an N vacancy near the interface of Si3N4 deposited on the polar faces of GaN (2.2 Å deep in a-Si3N4 on N-face GaN (000-1), interface 2, 3 Si neighbours) was studied in r²SCAN (remark: one site in one model; a metastable level in HSE06; the glass itself may hold the carrier; its rebonding leaves an atom further out short of a bond; not converged with the cell's size; the same calculation in HSE06 missed its lab check), where its transition level above valence band of GaN (+2/+1) equals 0.65 eV.

The complex formed by Zr replacing Hf and interstitial O in baddeleyite-type hafnium dioxide (charge +1, spin 1/2, about C1 symmetry, nucleus: Hf with 8 O at 2.06 to 2.58 Å, 2.58 Å from the atom with the most spin) was studied in HSE (remark: this charge is never the stable one), where its net spin on the atom (in its Voronoi cell) equals -0.004 electrons and its net d spin on the atom (in its PAW sphere) equals -0.003 electrons.